With PBEsol + Boltzmann transport with a constant mean free path, we obtain for TiPdGe (P-62m) (r2SCAN structure) (remark: the same calculation in r2SCAN missed its lab check; the mean Hall coefficient's sign depends on the scattering that is assumed) an apparent carrier conc. n_Hall at 295 K (from magnitude of avg. R_H) of 5.17 ×10²² cm⁻³ and a Hall mobility at 295 K divided by the mean free path in nm of 0.255 cm² V⁻¹ s⁻¹.